Calculated properties

According to r²SCAN, diffusion of the pair of substitutional Cl and a vacancy on Si sites along the (101) twin boundary in C54 TiSi2 (a < b < c) (remark: not checked against measurements) has a segregation energy from the same defect in bulk TiSi2 (negative if bound) of -1.44 eV.